DFT results

- bare TiN(100) surface, reaction Mo(CO)6 → Mo(CO)5* + CO* at a full inhibitor layer of benzenethiol (bound by PhSH → C6H5S* + ½ H2; 2.8 per nm²), surface cell area 1.78 nm²: r2SCAN+rVV10 (remark: not checked against measurements; the inhibitors move aside, over an unknown barrier) reaction energy to the adsorbed products, relative to the separated reactants 0.09 eV
- amorphous HfO2 with 6.7 OH per nm², reaction O-H* + Si(nPr)Cl3 → O-Si(nPr)Cl2* + HCl (Si(nPr)Cl3 = trichloro(propyl)silane), 1.19 nm² cell: ωB97M-V//r2SCAN+rVV10 (remark: not checked against measurements; one patch of a glass that a learned potential made; other bonds change too) reaction energy to the adsorbed products, relative to the separated reactants -1.20 eV, reaction energy to the fully separated products, referenced to the separated reactants -0.92 eV, byproduct desorption energy, E_des 0.27 eV